{"formula": "Mg2Sn2P3As", "sg": "No. 5", "xc": "PBEsol+D3(BJ)", "cell volume per atom [Å³/atom]": 24.8}
{"formula": "Sr2CuIrIn4", "sg": "No. 38", "xc": "DFT-PBEsol", "min. optical phonon freq. at Γ (imag. as negative) [cm-1]": 69.82}
{"formula": "AuAlS2", "sg": "No. 166", "xc": "WC", "ΔH_f [eV/atom]": -0.74}
{"formula": "WSnS2Se2", "sg": "R3m", "xc": "rev-vdW-DF2", "density of states within about 0.2 eV of the Fermi energy [states/eV per atom]": 0.221}